Calculated properties

| crystal | space group | theory | r2SCAN gap without the coupling [eV] |
|---|---|---|---|
| La$_3$Sc$_5$O$_{12}$ | Ia$\bar{3}$d | DFT-r2SCAN | 4.17 |